DFT results

Bi substituting for Sn in a sheet of SnPtSe4 (16.7% Bi) was studied in GGA-PBEsol, where its height between the outermost atoms equals 3.094 Å, its mean distance from the doped site to its 6 nearest neighbours equals 2.824 Å and its change in area per atom equals 0.639 %.
Within DFT-LDA, a neutral W vacancy in a sheet of TaWS4 (36-atom cell) is found to have a height between the outermost atoms of 3.401 Å, a mean outward shift of the defect site's first shell of neighbours of 0.016 Å and a largest shift of a host atom of 0.220 Å.
Within DFT-LDA, a Vac_{Se} (q = 0) center in a sheet of HfSSe (36-atom supercell) is found to have a height between the outermost atoms of 3.204 Å, a mean outward shift of the defect site's first shell of neighbours of 0.354 Å and a largest shift of a host atom of 0.355 Å.
Within GGA-PBE, a Ga_{S} (q = 0) center in a sheet of GaS (36-atom supercell) is found to have a height between the outermost atoms of 4.773 Å, a mean outward shift of the defect site's first shell of neighbours of 0.209 Å and a largest shift of a host atom of 0.241 Å.
A P_{S} center (next to 1 Nb and 2 W) in a sheet of NbWS₄ (x_P = 6.25%) was studied in GGA-PBEsol, where its height between the outermost atoms equals 3.145 Å, its mean distance from the doped site to its 3 nearest neighbours equals 2.424 Å and its change in area per atom equals 0.094 %.
Within GGA-PBEsol, W substituting for Ta in a sheet of Ta2PdS6 (16.7% W) is found to have a height between the outermost atoms of 3.665 Å, a mean distance from the doped site to its 7 nearest neighbours of 2.445 Å and a change in area per atom of -0.793 %.
Within GGA-PBEsol, a Vac_{F} (q = 0) center in a sheet of WO₂F₂ (20-atom supercell) is found to have a height between the outermost atoms of 4.009 Å, a mean outward shift of the defect site's first shell of neighbours of 0.305 Å and a largest shift of a host atom of 0.396 Å.
Within GGA-PBEsol, a Vac_{Te} (q = 0) center in a sheet of GeTe (36-atom supercell) is found to have a height between the outermost atoms of 3.165 Å, a mean outward shift of the defect site's first shell of neighbours of -0.304 Å and a largest shift of a host atom of 0.848 Å.
A Cd_{In} center in a sheet of ordered In₀.₅Ga₀.₅Se (x_Cd = 11.1%) was studied in GGA-PBEsol, where its height between the outermost atoms equals 5.116 Å, its mean distance from the doped site to its 4 nearest neighbours equals 2.606 Å and its change in area per atom equals 1.364 %.
Within GGA-PBE, a Vac_{Br} (q = 0) center in a sheet of CdBr₂ (36-atom supercell) is found to have a height between the outermost atoms of 3.292 Å, a mean outward shift of the defect site's first shell of neighbours of 0.012 Å and a largest shift of a host atom of 0.149 Å.
A Vac_{O} (q = 0) center in a sheet of SnO (36-atom supercell) was studied in GGA-PBEsol, where its height between the outermost atoms equals 2.480 Å, its mean outward shift of the defect site's first shell of neighbours equals -0.102 Å and its largest shift of a host atom equals 0.330 Å.
A S_{Sn} (q = 0) center in a sheet of SnS₂ (36-atom supercell) was studied in GGA-PBEsol, where its height between the outermost atoms equals 2.941 Å, its mean outward shift of the defect site's first shell of neighbours equals -0.124 Å and its largest shift of a host atom equals 0.131 Å.
Within GGA-PBEsol, a N_{B} (q = 0) center in a sheet of BN (32-atom supercell) is found to have a height between the outermost atoms of 0.571 Å, a mean outward shift of the defect site's first shell of neighbours of -0.049 Å and a largest shift of a host atom of 0.088 Å.
Within PBE+D3(BJ), a nanosheet of trigonal IrAsI (space group P3m1) (2-layer slab) (remark: doubtful) is found to have a height between the outermost atoms of 8.280 Å.
Within GGA-PBEsol, a Vac_{Bi} (q = 0) center (next to 2 Se and 4 Te) in a sheet of Bi₂Sb₂SeTe₅ (20-atom supercell) is found to have a height between the outermost atoms of 7.454 Å, a mean outward shift of the defect site's first shell of neighbours of -0.295 Å and a largest shift of a host atom of 1.841 Å.
A Vac_{Se} (q = 0) center in a sheet of MoSe₂ (36-atom supercell) was studied in GGA-PBEsol, where its height between the outermost atoms equals 3.459 Å, its mean outward shift of the defect site's first shell of neighbours equals -0.026 Å and its largest shift of a host atom equals 0.103 Å.